DFT results

Calculations on the isolated neutral Ba–Bi diatomic system (lowest-energy electronic solution found, vs. two non-interacting atoms) with scalar-relativistic r2SCAN (remark: not checked against measurements; lacks spin-orbit coupling, which matters here) yield an interatomic potential at 2 Å of 9.740 eV, an interatomic potential at 2.2 Å of 3.652 eV, an interatomic potential at 2.4 Å of 0.583 eV, an interatomic potential at 2.6 Å of -0.837 eV and an interatomic potential at 2.8 Å of -1.353 eV.
Calculations on the isolated neutral Rh–Hf diatomic system (lowest-energy electronic solution found, vs. two non-interacting atoms) with scalar-relativistic LDA (remark: not checked against measurements; lacks spin-orbit coupling, which matters here) yield an interatomic potential at 1.8 Å of -5.576 eV and an interatomic potential at 2 Å of -7.385 eV.
Calculations on the isolated neutral Zn–W diatomic system (lowest-energy electronic solution found, vs. two non-interacting atoms) with scalar-relativistic LDA (remark: not checked against measurements) yield an interatomic potential at 0.8 Å of 432.0 eV and an interatomic potential at 0.9 Å of 257.6 eV.
With scalar-relativistic r2SCAN, we obtain for the isolated neutral Mg–Hg diatomic system (lowest-energy electronic solution found, vs. two non-interacting atoms) (remark: not checked against measurements) an interatomic potential at 2 Å of 2.807 eV, an interatomic potential at 2.2 Å of 1.306 eV, an interatomic potential at 2.4 Å of 0.551 eV, an interatomic potential at 2.6 Å of 0.179 eV, an interatomic potential at 2.8 Å of 0.004 eV and an interatomic potential at 3 Å of -0.070 eV.
With scalar-relativistic ωB97M-V, we obtain for the isolated neutral Ne–Co diatomic system (lowest-energy electronic solution found, vs. two non-interacting atoms) (remark: not checked against measurements) an interatomic potential at 0.45 Å of 731.0 eV, an interatomic potential at 0.5 Å of 524.3 eV, an interatomic potential at 0.6 Å of 290.3 eV, an interatomic potential at 0.7 Å of 174.3 eV, an interatomic potential at 0.8 Å of 109.5 eV and an interatomic potential at 0.9 Å of 69.06 eV.
With scalar-relativistic Hartree-Fock, we obtain for the isolated neutral Sc–Ni diatomic system (lowest-energy electronic solution found, vs. two non-interacting atoms) (remark: not checked against measurements) an interatomic potential at 1.8 Å of 4.836 eV.
With scalar-relativistic MP2, we obtain for an isolated pair of neutral B and Ti atoms (lowest electronic state found, relative to the separate atoms) (remark: not checked against measurements) an interatomic potential at 0.8 Å of 56.55 eV, an interatomic potential at 0.9 Å of 32.24 eV, an interatomic potential at 1.1 Å of 10.14 eV, an interatomic potential at 1.2 Å of 5.240 eV, an interatomic potential at 1.3 Å of 2.250 eV and an interatomic potential at 1.4 Å of 0.734 eV.
With scalar-relativistic Hartree-Fock, we obtain for the isolated neutral Ge–Kr diatomic system (lowest-energy electronic solution found, vs. two non-interacting atoms) (remark: not checked against measurements) an interatomic potential at 0.6 Å of 1057.8 eV, an interatomic potential at 0.7 Å of 587.6 eV, an interatomic potential at 0.8 Å of 344.6 eV, an interatomic potential at 0.9 Å of 215.3 eV, an interatomic potential at 1 Å of 141.2 eV and an interatomic potential at 1.1 Å of 95.44 eV.
With scalar-relativistic LDA, we obtain for the isolated neutral Te–Bi diatomic system (lowest-energy electronic solution found, vs. two non-interacting atoms) (remark: not checked against measurements; lacks spin-orbit coupling, which matters here) an interatomic potential at 1.2 Å of 157.4 eV, an interatomic potential at 1.3 Å of 103.6 eV, an interatomic potential at 1.4 Å of 68.70 eV, an interatomic potential at 1.5 Å of 45.48 eV, an interatomic potential at 1.6 Å of 29.71 eV and an interatomic potential at 1.8 Å of 11.25 eV.
With scalar-relativistic MP2, we obtain for the isolated neutral Mn–Ag diatomic system (lowest-energy electronic solution found, vs. two non-interacting atoms) (remark: not checked against measurements) an interatomic potential at 0.3 Å of 7626.0 eV, an interatomic potential at 0.35 Å of 5126.9 eV, an interatomic potential at 0.4 Å of 3572.0 eV, an interatomic potential at 0.45 Å of 2565.8 eV, an interatomic potential at 0.5 Å of 1894.6 eV and an interatomic potential at 0.6 Å of 1026.8 eV.
With scalar-relativistic Hartree-Fock, we obtain for the isolated neutral Si–Tc diatomic system (lowest-energy electronic solution found, vs. two non-interacting atoms) (remark: not checked against measurements) an interatomic potential at 0.2 Å of 10942.3 eV, an interatomic potential at 0.25 Å of 6702.7 eV, an interatomic potential at 0.3 Å of 4387.7 eV, an interatomic potential at 0.35 Å of 3045.3 eV, an interatomic potential at 0.4 Å of 2194.3 eV and an interatomic potential at 0.45 Å of 1576.1 eV.
With scalar-relativistic MP2, we obtain for the isolated neutral F–I diatomic system (lowest-energy electronic solution found, vs. two non-interacting atoms) (remark: not checked against measurements) an interatomic potential at 1.1 Å of 43.15 eV, an interatomic potential at 1.2 Å of 23.87 eV, an interatomic potential at 1.3 Å of 12.22 eV, an interatomic potential at 1.4 Å of 5.244 eV, an interatomic potential at 1.5 Å of 1.137 eV and an interatomic potential at 1.6 Å of -1.208 eV.
With scalar-relativistic CCSD(T), we obtain for the isolated neutral Al–Pd diatomic system (lowest-energy electronic solution found, vs. two non-interacting atoms) (remark: not checked against measurements) an interatomic potential at 0.5 Å of 1133.5 eV, an interatomic potential at 0.6 Å of 645.6 eV, an interatomic potential at 0.7 Å of 390.8 eV, an interatomic potential at 0.8 Å of 245.4 eV, an interatomic potential at 0.9 Å of 155.7 eV and an interatomic potential at 1 Å of 97.25 eV.
Calculations on the isolated neutral Ni–Cd diatomic system (lowest-energy electronic solution found, vs. two non-interacting atoms) with scalar-relativistic CCSD(T) (remark: not checked against measurements) yield an interatomic potential at 0.8 Å of 368.3 eV, an interatomic potential at 0.9 Å of 232.5 eV, an interatomic potential at 1 Å of 149.1 eV, an interatomic potential at 1.1 Å of 96.14 eV, an interatomic potential at 1.2 Å of 61.74 eV and an interatomic potential at 1.3 Å of 39.52 eV.
Calculations on the isolated neutral S–Zn diatomic system (lowest-energy electronic solution found, vs. two non-interacting atoms) with scalar-relativistic r2SCAN (remark: not checked against measurements) yield an interatomic potential at 0.2 Å of 9091.4 eV, an interatomic potential at 0.25 Å of 5676.9 eV, an interatomic potential at 0.3 Å of 3680.7 eV, an interatomic potential at 0.35 Å of 2469.2 eV, an interatomic potential at 0.4 Å of 1723.4 eV and an interatomic potential at 0.45 Å of 1249.6 eV.
Calculations on the isolated neutral Se–I diatomic system (lowest-energy electronic solution found, vs. two non-interacting atoms) with scalar-relativistic Hartree-Fock (remark: not checked against measurements) yield an interatomic potential at 2.2 Å of 0.053 eV and an interatomic potential at 2.4 Å of -0.643 eV.
With scalar-relativistic CCSD(T), we obtain for the isolated neutral Al–Rb diatomic system (lowest-energy electronic solution found, vs. two non-interacting atoms) (remark: not checked against measurements) an interatomic potential at 0.6 Å of 575.7 eV, an interatomic potential at 0.7 Å of 343.1 eV, an interatomic potential at 0.8 Å of 220.0 eV, an interatomic potential at 0.9 Å of 149.9 eV, an interatomic potential at 1 Å of 105.1 eV and an interatomic potential at 1.1 Å of 74.13 eV.
With scalar-relativistic Hartree-Fock, we obtain for an isolated pair of neutral Ne atoms (lowest electronic state found, relative to the separate atoms) (remark: the same calculation in r2SCAN missed its lab check on noble gases' repulsion below 80 eV) an interatomic potential at 0.1 Å of 7649.3 eV, an interatomic potential at 0.125 Å of 5367.8 eV, an interatomic potential at 0.15 Å of 3962.6 eV, an interatomic potential at 0.2 Å of 2397.8 eV, an interatomic potential at 0.25 Å of 1571.4 eV and an interatomic potential at 0.3 Å of 1061.8 eV.
With scalar-relativistic Hartree-Fock, we obtain for the isolated neutral F–Ti diatomic system (lowest-energy electronic solution found, vs. two non-interacting atoms) (remark: not checked against measurements) an interatomic potential at 0.4 Å of 887.3 eV, an interatomic potential at 0.45 Å of 651.4 eV, an interatomic potential at 0.5 Å of 474.2 eV, an interatomic potential at 0.6 Å of 251.6 eV, an interatomic potential at 0.7 Å of 139.5 eV and an interatomic potential at 0.8 Å of 81.48 eV.
Calculations on the isolated neutral Na–Nb diatomic system (lowest-energy electronic solution found, vs. two non-interacting atoms) with scalar-relativistic PBE0 (remark: not checked against measurements) yield an interatomic potential at 1.1 Å of 57.32 eV, an interatomic potential at 1.2 Å of 38.31 eV, an interatomic potential at 1.3 Å of 25.50 eV, an interatomic potential at 1.4 Å of 17.02 eV, an interatomic potential at 1.5 Å of 11.46 eV and an interatomic potential at 1.6 Å of 7.842 eV.
Calculations on the isolated neutral Co–Sr diatomic system (lowest-energy electronic solution found, vs. two non-interacting atoms) with scalar-relativistic PBE0 (remark: not checked against measurements) yield an interatomic potential at 0.6 Å of 929.1 eV, an interatomic potential at 0.7 Å of 533.4 eV, an interatomic potential at 0.8 Å of 297.9 eV, an interatomic potential at 0.9 Å of 171.8 eV, an interatomic potential at 1 Å of 102.2 eV and an interatomic potential at 1.1 Å of 62.05 eV.
Calculations on the isolated neutral Mg–Tl diatomic system (lowest-energy electronic solution found, vs. two non-interacting atoms) with scalar-relativistic PBE0 (remark: not checked against measurements; lacks spin-orbit coupling, which matters here) yield an interatomic potential at 0.9 Å of 198.5 eV, an interatomic potential at 1 Å of 127.7 eV, an interatomic potential at 1.1 Å of 82.63 eV, an interatomic potential at 1.2 Å of 54.44 eV, an interatomic potential at 1.3 Å of 36.59 eV and an interatomic potential at 1.4 Å of 25.05 eV.
With scalar-relativistic r2SCAN, we obtain for the isolated neutral Sc–Rb diatomic system (lowest-energy electronic solution found, vs. two non-interacting atoms) (remark: not checked against measurements) an interatomic potential at 2 Å of 3.753 eV, an interatomic potential at 2.2 Å of 1.818 eV, an interatomic potential at 2.4 Å of 0.824 eV, an interatomic potential at 2.6 Å of 0.264 eV, an interatomic potential at 2.8 Å of -0.071 eV and an interatomic potential at 3 Å of -0.263 eV.
With scalar-relativistic r2SCAN, we obtain for an isolated pair of neutral Te and Pt atoms (lowest electronic state found, relative to the separate atoms) (remark: not checked against measurements; lacks spin-orbit coupling, which matters here) an interatomic potential at 2 Å of -1.774 eV and an interatomic potential at 2.2 Å of -3.683 eV.